amorphous HfO2 with 6.7 OH per nm², tetrakis(dimethylamido)hafnium adsorbed on a full inhibitor layer of dichlorodimethylsilane (bound by SiMe2Cl2 + H* → SiC2H6Cl* + HCl; 3.3 per nm²), less one molecule per cell,, 1.19 nm² cell by optB88-vdW//r²SCAN+rVV10 (remark: not checked against measurements; one patch of a glass that a learned potential made) → molecular ΔE_ads (negative for binding) -0.99 eV
bare Ru(0001), tetrakis(dimethylamido)hafnium adsorbed on a full inhibitor layer of (diethylamino)trimethylsilane (bound by SiMe3(NEt2) → SiC7H18N* + ½ H2; 1.9 per nm²), less one molecule per cell,, 1.57 nm² cell by optB88-vdW//r²SCAN+rVV10 (remark: not checked against measurements; the inhibitors move aside, over an unknown barrier) → molecular ΔE_ads (negative for binding) -3.04 eV
bare tungsten(110), MoO2Cl2 adsorbed on a full inhibitor layer of butanethiol (bound by BuSH → C4H9S* + ½ H2; 6.1 per nm²), less one molecule per cell,, simulation cell cross-section 1.48 nm² by r²SCAN+rVV10 (remark: not checked against measurements; it binds more strongly between the inhibitors; the adsorbed precursor is ionized, so this holds only at about one per cell; the reference layer relaxed to a lower form) → molecular ΔE_ads (negative for binding) -1.06 eV
OH-terminated amorphous SiO2 (4.1 OH nm⁻²), H2O adsorbed on a full inhibitor layer of butyl(dimethylamino)dimethylsilane (bound by SiMe2(nBu)(NMe2) + H* → SiC6H15* + C2H7N; 2.1 per nm²), simulation cell cross-section 1.45 nm² by r²SCAN+rVV10 (remark: this method missed its lab check on layers' densities and losses; one patch of a glass that a learned potential made; the slab has a lower form) → molecular ΔE_ads (negative for binding) -0.55 eV
amorphous Si3N4 with F and NH surface densities of 4.3 and 4.3 nm⁻², respectively, bis(ethylcyclopentadienyl)ruthenium adsorbed, simulation cell cross-section 1.16 nm² by HSE06-D3(BJ)//r²SCAN+rVV10 (remark: not checked against measurements; crowded by its periodic images; one patch of a glass that a learned potential made; the slab has a lower form) → molecular ΔE_ads (negative for binding) -1.00 eV
bare copper(111), HfI4 adsorbed on a full inhibitor layer of butylphosphonic acid (bound by BuPO3H2 → PC4H10O3* + ½ H2; 5.4 per nm²), simulation cell cross-section 1.48 nm² by rev-vdW-DF2//r²SCAN+rVV10 (remark: not checked against measurements) → molecular ΔE_ads (negative for binding) -0.34 eV
clean (100) surface of TiN, Mo(CO)6 adsorbed on a full inhibitor layer of benzotriazole (bound by benzotriazole → C6H4N3* + ½ H2; 5.0 per nm²), less one molecule per cell,, simulation cell cross-section 1.78 nm² by rev-vdW-DF2//r²SCAN+rVV10 (remark: not checked against measurements) → molecular ΔE_ads (negative for binding) -0.31 eV